Computed values

* a-InZnO (In:Zn = 2:1), O atom (bonded to 4 In at 2.08 to 2.28 Å), pristine, quenched model 3: HSE06 on r²SCAN geometries (remark: such values missed their lab check; a learned potential made the glass) ¹⁷O quadrupolar coupling constant C_Q -1.67 MHz